Cs7 Sb1 Se12 Sn7 [R3, no. 146]
functional: hybrid DFT (HSE06)
computed band gap: 1.85 eV

O4 Ru1 Ti1 [P21/c, no. 14]
functional: DFT (r2SCAN)
computed band gap: 0.00 eV

Tl4In2Se5 [P31m]
functional: HSE06+D3
computed band gap: 0.87 eV

La1 Sb3 Te1 Th2 [Cc, no. 9]
functional: hybrid DFT (HSE06)
computed band gap: 0.37 eV

Co2 Rh1 [I4/mmm, no. 139]
functional: DFT (r2SCAN)
computed band gap: 0.00 eV

Al1 Mn4 Ti5 [P4/mmm, no. 123]
functional: DFT (PBEsol)
computed band gap: 0.00 eV

C5A3 (Ca5Al6O14)
functional: hybrid DFT (HSE06)
computed band gap: 5.99 eV

Mo1 O7 Ta2 [Cm, no. 8]
functional: r²SCAN+U+rVV10
computed band gap: 0.86 eV

Ba1 H6 K1 Ru1 [I-4m2, no. 119]
functional: DFT (r2SCAN)
computed band gap: 0.58 eV

Be3 N6 P2 Zn1 [P1, no. 1]
functional: DD-RSH-CAM with spin-orbit coupling
computed band gap: 6.89 eV

Sc1 Se3 Y1 [Cmcm, no. 63], nonmagnetic calculation
functional: r²SCAN+rVV10
computed band gap: 0.45 eV

Ag1 I2 In1 [P-421m, no. 113]
functional: hybrid DFT (HSE06)
computed band gap: 1.84 eV

Ba1 Co1 O4 Pt1 [P4/mbm, no. 127]
functional: r²SCAN+U
computed band gap: 0.00 eV

In1 Sn1 Te1 [R-3m, no. 166]
functional: HSE06 with spin-orbit coupling
computed band gap: 0.07 eV

B3 Y7 [Pmma, no. 51]
functional: DFT (r2SCAN)
computed band gap: 0.00 eV

Ge9 Sc15 Si1 [P63mc, no. 186], nonmagnetic calculation
functional: DFT (r2SCAN)
computed band gap: 0.00 eV

P2 Pd15 [R-3, no. 148]
functional: DFT (r2SCAN)
computed band gap: 0.00 eV

B1 Hf2 Os6 [Fm-3m, no. 225]
functional: DFT (r2SCAN)
computed band gap: 0.00 eV

O2 Zr1 [I4/mmm, no. 139]
functional: hybrid DFT (HSE06)
computed band gap: 4.27 eV
lab value: O2 Zr1 (phase not stated): band gap = 5.8 eV (gate oxide)

Ba2 Mg1 N3 Sm1 [P21/m, no. 11]
functional: r²SCAN+rVV10
remark: 4f levels left out
computed band gap: 0.00 eV

BaRuO4 [I41/amd]
functional: hybrid DFT (HSE06)
computed band gap: 2.32 eV

H18 Mg3 Mo2 [P-3, no. 147]
functional: r²SCANh
computed band gap: 4.97 eV

MoAuGeP3 [R3m]
functional: hybrid DFT (HSE06)
computed band gap: 0.93 eV

2H-YCuO2 [P63/mmc]
functional: hybrid DFT (HSE06)
computed band gap: 3.95 eV
lab value: YCuO2 (phase not stated): optical gap = 3.5 eV

B8 MgTe
functional: an optimally tuned hybrid with spin-orbit coupling
computed band gap: 1.59 eV
lab value: MgTe (phase not stated): band gap = 3.6 eV

K3SmSb2 [Cmce], no spin
functional: r²SCAN+rVV10
remark: 4f levels left out
computed band gap: 1.47 eV

Si1 Ta7 [Pmmm, no. 47]
functional: DFT (r2SCAN)
computed band gap: 0.00 eV

LiMgZnTa2N5 [Cc]
functional: DFT (r2SCAN)
computed band gap: 3.06 eV

Mg1 Se1 [P42/mnm, no. 136]
functional: hybrid DFT (HSE06)
computed band gap: 3.61 eV
lab value: Mg1 Se1 (zinc blende, F-43m): band gap = 4.05 eV (300 K)

MnNi2Bi [P4/mmm]
functional: r²SCAN+rVV10
computed band gap: 0.00 eV

O7 P3 [Pnma, no. 62]
functional: hybrid DFT (HSE06)
computed band gap: 6.39 eV

Al2 Rh1 Ru1 [P4/mmm, no. 123]
functional: DFT (r2SCAN)
computed band gap: 0.00 eV